* V5Cr3 in P4/mmm: GGA-PBEsol D(E) averaged from about 0.2 eV below to about 0.2 eV above E<sub>F</sub> 1.171 states/eV per atom